DFT results

crystal	symmetry	case	functional	remark	¹⁷O HFC principal value Aii (lowest in magnitude) [MHz]	¹⁷O HFC principal value Aii (second largest in magnitude) [MHz]	oxygen-17 hyperfine interaction tensor eigenvalue farthest from zero [MHz]	core contribution to the ¹⁷O Fermi contact term [MHz]
monoclinic hafnium oxide	No. 14	tin–tungsten complex (Sn_Hf–W_Hf), charge 0, spin 1, about C1 symmetry, nucleus: O with 1 W at 2.02 Å and 2 Hf at 2.06 to 2.15 Å, 2.02 Å from the atom with the most spin	hybrid DFT (HSE06)	-	-0.20	2.88	-5.44	1.38
α-Al2O3	R-3c	interstitial Ta, charge -1, spin 1, about C1 symmetry, nucleus: O with 4 Al at 1.78 to 1.90 Å, part of the defect, 2.94 Å from the atom with the most spin	hybrid DFT (HSE06)	this charge is never the stable one; the ground state is unsure	-6.81	-10.1	-16.7	2.61
low quartz (silica)	-	aluminum–zirconium complex (Al_Si–Zr_Si), charge 0, spin 1/2, about C1 symmetry, nucleus: O with 1 Al at 1.80 Å and 1 Zr at 2.03 Å, with the most spin	hybrid DFT (HSE06)	HSE06, which gave the structure, may spread the hole too far	62.7	63.7	-256	90.2
beta-gallium oxide	-	tantalum-on-gallium substitution (Ta_Ga), charge +1, spin 1/2, on the Ga site with 6 O at a mean 2.00 Å, about Cs symmetry, nucleus: O with 2 Ga at 1.85 to 1.97 Å and 1 Ta at 2.01 Å, 2.01 Å from the atom with the most spin, mean of 2 alike	hybrid DFT (HSE06)	sensitive to the k-mesh	-4.51	7.94	9.09	0.58
anatase titanium dioxide	No. 141	chromium-on-titanium substitution (Cr_Ti), charge 0, spin 1, about C2v symmetry, nucleus: O with 1 Cr at 1.77 Å and 2 Ti at 2.04 Å, 1.77 Å from the atom with the most spin	hybrid DFT (HSE06)	-	4.89	-6.66	21.4	-7.70